DFT results

SevenNet-0 (machine-learned potential) predicts that cubic lithium lutetium rhodium antimonide LiLuRhSb (space group F-43m, cubic) has an atomic volume of 17.8 Å³/atom.
SevenNet-l3i5 (machine-learned potential) gives Ca2CuF8 (space group C2/m) (+3% biaxial strain in the (010) plane) an atomic volume of 14.1 Å³/atom.
HSE06 gives orthorhombic intermetallic CoAgCu₆ (space group Pmm2, orthorhombic) an atomic volume of 12.9 Å³/atom.
r2SCAN predicts that Zn8S3Se4Te (space group P4/mmm) has an atomic volume of 18.7 Å³/atom.
r2SCAN+D3(BJ) predicts that hexagonal RuN₃O₃Br (space group P6₃mc, hexagonal) has an atomic volume of 18.4 Å³/atom.
rev-vdW-DF2 predicts that monoclinic copper titanium sulfide CuTiS₃ (space group P2₁/m, monoclinic) has an atomic volume of 18.6 Å³/atom.
HSE12s gives TaAg (space group P4/mmm) an atomic volume of 17.5 Å³/atom.
r2SCAN+D3(BJ) predicts that monoclinic Sr₂SOCl₂ (space group C2, monoclinic) has an atomic volume of 24.4 Å³/atom.
r2SCAN predicts that tetragonal intermetallic Ca₂Pd₃AgGa₄ (space group P-4m2, tetragonal) has an atomic volume of 19.2 Å³/atom.
PBEsol gives tetragonal intermetallic Fe₅Pb (space group P4/mmm, tetragonal) (collinear AFM, moments changing sign from one (110) plane to the next) an atomic volume of 13.1 Å³/atom.
HSE06 gives triclinic Rb₂TeSeS₄ (space group P1, triclinic) (uniaxial [001] strain of -2.4%) an atomic volume of 32.4 Å³/atom.
PET-MAD-S 1.6 (machine-learned potential) predicts that Hf2Au4Cd3 (space group P-3m1) has an atomic volume of 19.1 Å³/atom.
MACE-MPA-0 (machine-learned potential) predicts that orthorhombic Hf₃ZrSb₄O₂ (space group Amm2, orthorhombic) has an atomic volume of 33.2 Å³/atom.
MACE-MPA-0 (machine-learned potential) predicts that KMnCl3 (space group Pm-3m) (-3% biaxial strain in the (111) plane) has an atomic volume of 24.8 Å³/atom.
PBEsol+U gives rhombohedral cadmium zinc oxide CdZn₃O₄ (space group R-3m, rhombohedral) (ε_biax = +2% in the (0001) plane) an atomic volume of 10.7 Å³/atom.
PBEsol predicts that orthorhombic intermetallic MgZr₆Al (space group Cmmm, orthorhombic) (Cmmm ordering) has an atomic volume of 20.9 Å³/atom.